Computed values

compound & space group & system & functional & result \\
\hline
Si$_{18}$BC$_{16}$N & Pm & - & DFT-HSE06 & calculated band gap E$_{g}$ 0.5 eV \\
AlAsO$_{4}$ & Cmcm & - & DFT-r2SCAN & net magnetization 0.0 Bohr magnetons per atom \\
WTa$_{2}$Si$_{6}$ & I4/mmm & (1 0 3) slab & r2SCAN+rVV10 & surface energy 2.5 J m⁻² \\
Hf2CS MAX phase & P63/mmc & start: r²SCAN & G0W0 from r2SCAN & G0W0 electron lifetime at 2 eV 13.2 fs; electron λ$_{inel}$ (2 eV, G₀W₀) 7.2 nm; G0W0 hole lifetime at 2 eV 7.4 fs; G0W0 hole inelastic mean free path at 2 eV 4.4 nm; electron λ$_{inel}$ (5 eV, G₀W₀) 1.0 nm \\